Calculated properties

Calculations on Sc2Co2Ni15 (R-3m, No. 166) with r2SCAN yield a formation energy from the elements of -0.13 eV/atom. Calculations on the (114) face of Pt4Cu3Al (I4/mmm, No. 139) with the study of adsorption in HSE06+D4 (starting from r2SCAN's structures) yield a HSE06-D4 Ead of S of -1.64 eV. Calculations on RbSbF6 (R-3) with r2SCAN yield a high-frequency dielectric constant ε∞ (r2SCAN) of 2.07. Calculations on Zn2InBi5 (Cm) with r2SCAN+rVV10 yield a V/N of 28.7 Å³ per atom.